a vacuum-separated Hf0.5Zr0.5O2 (112) slab containing 8 cation planes and constructed from the tetragonal structure (space group P42/nmc) (indexed on a 3.6 × 3.6 × 5.2 Å cell, Hf and Zr in alternate planes, with 2 H2O taken up on each face per 37 Å² cell) was studied in r2SCAN+rVV10 (remark: not checked against measurements; it may have no barrier to the lower form; sensitive to the arrangement of H; only metastable), where its vacuum-level difference ΔE_vac between the two sides (absolute value) equals 0.46 eV.